Calculations on a nanosheet of monoclinic CaTlI3 [P21/m] (1L) with rVV10 yield a cleavage energy of 0.3 J/m^2.
With HSE06+D3, we obtain for a nanosheet of rhombohedral Cu2SnBr6 [R-3] (1L) a cleavage energy of 0.2 J/m^2.
Calculations on a nanosheet of monoclinic Mo2S2SeTe [C2/m] (2 monolayers) with r2SCAN+rVV10 yield a cleavage energy of 0.4 J/m^2.
With PET-OMat-S+D3(BJ) (machine-learned potential), we obtain for a sheet of MgSn3O4 [I4mm] (1 layer) a cleavage energy of 0.7 J/m^2.